formula  space group  theory  hole effective mass (harmonic mean over directions) [m_e]
ordered Sc0.5Ga0.5N  P3m1  GLLB-SC  2.689